Computed values

1. Al6Ag (space group C2/m): EAM (force field) volume per atom 16.6 Å3/atom
2. ordered SnS1.5Te0.5 (space group P3m1): rVV10 calculated band gap 0.00 eV
3. Zr6C5 (space group C2/m): MACE-MPA-0 (machine-learned potential) formation energy -0.87 eV per atom
4. Fe2CoMn2Ni (space group P4mm): HSE06 (remark: doubtful: it relaxed to a cell whose proportions differ from the given one's by over 8%) formation energy 0.03 eV per atom
5. MgO (space group Fm-3m): HSE06 calculated E_g (direct) 6.541 eV [experiment: band gap 7.8 eV (magnesia)]
6. AlAgSiS4 (space group I-4): LDA effective mass of electrons 0.29 mₑ
7. Ni5Ta (space group P-62m): BEEF-vdW formation energy -0.21 eV per atom
8. Lu2In2Se5S (space group Cm): rVV10 bulk modulus B 37 GPa
9. ordered Ge0.125Si0.875 (space group P-4m2), uniaxially strained by -4.5% along [001], zero transverse strain: r2SCAN average nearest-neighbour interatomic distance 2.327 Å, shortest Ge–neighbor distance in the first coordination shell 2.353 Å, distance from germanium to the furthest atom in its first coordination sphere 2.353 Å
10. ordered Ga0.5Al0.5P (space group P-4m2), under 6 GPa: r2SCAN volume per atom 19.2 Å3/atom
11. ordered CuIn0.2Al0.8 (space group P4/mmm): MACE-MPA-0 (machine-learned potential) (remark: doubtful: it relaxed to a cell whose proportions differ from the given one's by over 8%) volume per atom 14.2 Å3/atom
12. InBN2 (space group P-4m2), under 4.5 GPa: LDA calculated band gap 0.88 eV
13. Al3GaP2Sb2 (space group P-4m2): DSH calculated E_g (direct) 1.584 eV
14. Pt3Ru (space group Pm-3m): PBEsol+DMFT largest long-lived d-shell local moment in the paramagnetic state 0.379 Bohr magnetons, largest instantaneous d-shell moment m_inst 1.651 Bohr magnetons, quasiparticle mass enhancement factor m*/m_b 1.141
15. Ba4PBiO (space group I4mm): HSEsol effective mass of electrons 0.24 mₑ
16. Zn3CdSe3Te (space group P3m1), same cell size and shape as MgZn3Se3Te: MN15-L calculated E_g (direct) 1.134 eV